Simulation summary

According to DFT-PBEsol, tetragonal In4GaAl3Sb8 in P-4m2, No. 115 has a calculated E_g^dir of 0.254 eV.
According to PBEsol0+SOC, fergusonite LuNbO4 in C2/c, No. 15 has a calculated E_g^dir of 6.157 eV.
According to GW (G0W0@r2SCAN), rhombohedral Sc2InAl2N5 in R3m, No. 160 has a calculated E_g^dir of 2.931 eV.
According to vdW-DF-cx, rhombohedral Cd2YAsO6 in R3, No. 146 has a calculated E_g^dir of 1.759 eV.
According to HLE17, monoclinic Ba2LaTaO6 in C2/m, No. 12 (at 2.5 gigapascals) has a calculated E_g^dir of 3.626 eV.
At the HISS level, Cu2HgGeS2Te2 in Fmm2 (on the lattice of Cu2HgSnS2Te2) (remark: doubtful) shows a calculated E_g^dir of 0.973 eV.
At the DFT (LDA) level, trigonal K2AlO2F in P-3m1, No. 164 (keeping the K2RhO2F lattice) shows a calculated E_g^dir of 3.483 eV.
According to hybrid DFT (HSE06), GaAlB2P4 in Pm has a calculated E_g^dir of 1.328 eV.
At the hybrid DFT (HSE06) level, Cs2Rb2OIBr in I4mm shows a calculated E_g^dir of 2.194 eV.
According to evGW@r2SCAN, tetragonal GeS2 in I-42d, No. 122 (at 6 gigapascals) has a calculated E_g^dir of 3.717 eV.
At the DFT-PBEsol level, β-Si3N4 shows a calculated E_g^dir of 4.380 eV. In the lab, Si3N4 (c (cubic), Fd-3m) shows a band gap of 4.8 eV.
According to TASK, tetragonal Li2GeMoN4 in I-4, No. 82 (-1% (001) biaxial strain) has a calculated E_g^dir of 2.467 eV.
At the hybrid DFT (HSE06) level, tetragonal MgCdSi2P4 in I-4, No. 82 shows a calculated E_g^dir of 2.128 eV.
At the DFT-PBEsol level, monoclinic Cu2CdSiS4 in Pc, No. 7 shows a calculated E_g^dir of 1.194 eV. In the lab, Cu2CdSiS4 (orthorhombic, Pmn21) shows a band gap of 2.45 eV.
According to revM06, tetragonal HgF in I4/mmm, No. 139 (at 8 gigapascals) has a calculated E_g^dir of 5.265 eV.
At the DFT-PBEsol level, orthorhombic Lu4Se3S3 in Pmc21, No. 26 shows a calculated E_g^dir of 0.548 eV.
According to rMS-RPBEl, alpha-BaZrP2O8 in C2/m has a calculated E_g^dir of 4.671 eV.
At the DFT (r2SCAN) level, SrTa2O6 in C2/m (+2.4% shear strain between [100] and [010]) shows a calculated E_g^dir of 4.688 eV. Measurements on unstrained SrTa2O6 (orthorhombic, Pnma) find a band gap of 4.4 eV.
At the hybrid DFT (HSE06) level, monoclinic InSbV2O8 in P2, No. 3 shows a calculated E_g^dir of 3.635 eV.
At the HSE06+D3(BJ) level, TeSbI in P3m1 shows a calculated E_g^dir of 1.255 eV.
At the HSE06+D3(BJ) level, monoclinic NbOClBr2 in C2, No. 5 (ε = -2.4% along [100], all other strain components zero) shows a calculated E_g^dir of 3.193 eV, a strain energy E_s of 1.263 meV/atom and a uniaxial stress σ (positive in tension) of -0.737 GPa.
According to hybrid DFT (HSE06), tetragonal CsAgPo in P4/nmm, No. 129 (+2% (001) biaxial strain) has a calculated E_g^dir of 1.085 eV.
According to PBE0, tetragonal Cs2ThBr5I in I4mm, No. 107 (uniaxial [100] strain of +1.6%) has a calculated E_g^dir of 5.577 eV, a strain energy E_s of 0.315 meV/atom and a uniaxial stress σ (positive in tension) of 0.139 GPa.
At the hybrid DFT (HSE06) level, orthorhombic BaCa3S4 in Cmmm, No. 65 shows a calculated E_g^dir of 3.232 eV.